DFT results

According to MACE-MPA-0 (machine-learned potential), Fe4CoPt2Ni (space group R3m) has a C11 of 289.3 GPa, a C12 of 182.5 GPa, a C13 of 127.3 GPa, a C33 of 347.4 GPa and a C44 of -3.74 GPa. Experiment gives Fe (Fm-3m) a C11 of 154 GPa (fcc, 1428 K), a C12 of 122 GPa (γ (fcc), single crystal, 1428 K, adiabatic, approximate) and a C44 of 77 GPa (γ (fcc), single crystal, 1428 K, adiabatic, approximate). At the CHGNet 0.3.0 (machine-learned potential) level, fcc Fe (space group Fm-3m) (remark: not the ground state) shows a C11 of 30.71 GPa, a C12 of 52.16 GPa and a C44 of 67.40 GPa. According to DFT-PBEsol, L12 Pt3Fe (space group Pm-3m) (remark: not the ground state; doubtful) has a C11 of 342.7 GPa, a Poisson's ratio (Hill) of 0.341 and a longitudinal wave speed cL in a polycrystal of 4.511 km s⁻¹. At the PET-OMat-S (machine-learned potential) level, Ga3Al3N5Sb (space group P3m1) shows a C11 of 244.6 GPa, a C12 of 89.97 GPa, a C13 of 27.42 GPa, a C33 of 80.72 GPa and a C44 of -299.6 GPa.